DFT results

We ran PBEsol on a neutral O vacancy (V_O) in MgH6Cu3O6Cl2 (P-3m1) (relative to the pure elements, supercell of 36 atoms) and found that its formation energy E_f is 2.92 eV.

We ran vdW-DF-cx on a neutral Ni vacancy (V_Ni) (12-fold site) in TiNi3Si4 (Pmc2_1) (relative to the pure elements, supercell of 32 atoms) (remark: doubtful: it includes the strain energy of another functional's geometry) and found that its formation energy E_f is 1.84 eV.